With PBEsol+SOC, we obtain for Mn₄NbTi in F-43m, No. 216 a calculated bandgap energy of 0.0 eV.

Calculations on La₂KF₇ in Cmmm, No. 65 with MS-PBEl (remark: doubtful: it includes the strain energy of another functional's geometry) yield a formation energy of -3.8 eV atom⁻¹.

With r2SCAN+D3(BJ)-ATM, we obtain for Sn₂S₃Se in C2/m, No. 12 a calculated bandgap energy of 1.0 eV.

With optPBE-vdW, we obtain for CoMn₂ in P-3m1, No. 164 (remark: doubtful) an atomic volume of 12 Å^3/atom.

Calculations on Bi₄O₄TeS in Cmmm, No. 65 with r2SCAN yield a calculated lowest direct bandgap of 1.472 eV.

Calculations on ZnIrBa₂N in P4/mmm, No. 123 (-2% uniaxial strain along [110]) with HISS yield a minimum optical phonon frequency ω_min at the Γ point (imaginary modes negative) of 24.42 1/cm.

With HSE06, we obtain for SnCd₄Se₅ in Imm2, No. 44 an atomic volume of 31 Å^3/atom.

With PET-MAD-S 1.6 (machine-learned potential), we obtain for TaNa₂FrO₄ in I-42m, No. 121 (remark: without LO-TO splitting) a highest-frequency Γ mode without LO–TO splitting of 834 1/cm.